Calculated properties

rev-vdW-DF2 gives CH2NC adsorbed on the Ni/Si-terminated NiSi(111) surface (remark: this method missed its lab check) a formation energy (against CH4(g), NH3(g) and H2(g)) of 2.66 eV.